Simulation summary

r2SCAN predicts that AgLa2NRu [P4/mmm, tetragonal] has a magnitude of C_Q(Ru) of 191 MHz, a highest-frequency Ru NQR line of 57.2 MHz, an Ag-site V_zz of -2.36 ×10²¹ V/m², an Ag-site field-gradient asymmetry parameter of 0.00, a N-site V_zz of -3.14 ×10²¹ V/m² and a N-site field-gradient asymmetry parameter of 0.00.
r2SCAN+rVV10 gives C11H16BNO4 [P21, monoclinic] a magnitude of C_Q(N) of 1.52 MHz and a highest-frequency N NQR line of 1.50 MHz.
r2SCAN predicts that Al2CoPd2 [Cmmm, orthorhombic] has a magnitude of C_Q(Pd) of 22.4 MHz, a highest-frequency Pd NQR line of 6.49 MHz, an Al-site V_zz of 0.08 ×10²¹ V/m², an Al-site field-gradient asymmetry parameter of 0.34, a magnitude of C_Q(Al) of 0.269 MHz and a highest-frequency Al NQR line of 0.079 MHz.
r2SCAN predicts that Ni2Pd2Pt5 [C2/m, monoclinic] has a magnitude of C_Q(Pd) of 17.3 MHz and a highest-frequency Pd NQR line of 5.03 MHz.
r2SCAN predicts that CaGaMg14 [Amm2, orthorhombic] has a magnitude of C_Q(Ga) of 24.0 MHz and a highest-frequency Ga NQR line of 12.0 MHz.
r2SCAN predicts that GaMnSi [I4/mmm, tetragonal] has a magnitude of C_Q(Ga) of 16.5 MHz, a highest-frequency Ga NQR line of 8.24 MHz, a Si-site V_zz of -0.66 ×10²¹ V/m² and a Si-site field-gradient asymmetry parameter of 0.00.
r2SCAN gives KLuBeF6 [P21/m] a magnitude of C_Q(Lu) of 769 MHz, a highest-frequency Lu NQR line of 153 MHz, a Be-site V_zz of -0.092 ×10²¹ V/m², a Be-site field-gradient asymmetry parameter of 0.83, a magnitude of C_Q(Be) of 0.117 MHz and a highest-frequency Be NQR line of 0.065 MHz.
r2SCAN predicts that AuNbTi2 [P4/mmm, tetragonal] has a magnitude of C_Q(Nb) of 64.3 MHz and a highest-frequency Nb NQR line of 10.7 MHz.
r2SCAN+rVV10 gives CuGaI4 [I-4, tetragonal] a magnitude of C_Q(Ga) of 1.08 MHz, a highest-frequency Ga NQR line of 0.542 MHz, an I-site V_zz of 53.4 ×10²¹ V/m², an I-site field-gradient asymmetry parameter of 0.61, a magnitude of C_Q(I) of 888 MHz and a highest-frequency I NQR line of 250 MHz.
r2SCAN predicts that MgPt6Zr [P4/mmm, tetragonal] has a magnitude of C_Q(Zr) of 2.47 MHz and a highest-frequency Zr NQR line of 0.742 MHz.
r2SCAN predicts that BaIn2Pd5 [Immm, orthorhombic] has a magnitude of C_Q(In) of 147 MHz and a highest-frequency In NQR line of 24.2 MHz.
r2SCAN gives BiPdS [P213, cubic] a magnitude of C_Q(S) of 4.23 MHz and a highest-frequency S NQR line of 2.12 MHz.